Computed values

Compound & Case & Method & Remark & Orders of magnitude in uptake-rate ratio, oxidized Cu over SiO$_{2}$, at 150 °C \\
\hline
Cu$_{2}$O(100) at a bridging OH coverage of 5.6 nm⁻² (a proxy for the native oxide on Cu) versus amorphous SiO$_{2}$ at a surface OH coverage of 4.1 nm⁻² & initial uptake of tricarbonyl(trimethylenemethane)ruthenium after the inhibitor butanethiol (100 Pa; a layer with a one-molecule gap in each cell wherever it stays), precursor at 10 Pa & transition-state theory on rev-vdW-DF2//r2SCAN+rVV10 (no better than guessing on published processes) & this method missed its lab check on sticking probabilities; first steps on ideal surfaces, not a film's selectivity; one patch of a glass that a learned potential made; the reference surface relaxed to a lower form; the slab has a lower form; this approach missed its lab check on selectivity; uptake on oxidised Cu may be too low & -40.4 \\